Crystal & Symmetry & Method & Result \\
\hline
monoclinic AlCs$_{3}$Ge$_{2}$O$_{7}$ & C2/c & r2SCAN & linear strain along a (%) per 1% increase in volume 0.29; percent change in lattice parameter b per 1% change in volume 0.50; linear strain along c (%) per 1% increase in volume 0.29 \\
orthorhombic Ti$_{2}$Zn$_{3}$O$_{7}$ & Cmc2$_{1}$ & r2SCAN & linear strain along a (%) per 1% increase in volume 0.23; percent change in lattice parameter b per 1% change in volume 0.41; linear strain along c (%) per 1% increase in volume 0.36 \\
hexagonal VNb$_{3}$S$_{6}$ & P6$_{3}$22 & r2SCAN & linear strain along a (%) per 1% increase in volume 0.28; linear strain along c (%) per 1% increase in volume 0.43 \\
orthorhombic NiPt$_{2}$Ge & Fmmm & r2SCAN & linear strain along a (%) per 1% increase in volume 0.50; percent change in lattice parameter b per 1% change in volume 0.17; linear strain along c (%) per 1% increase in volume 0.33 \\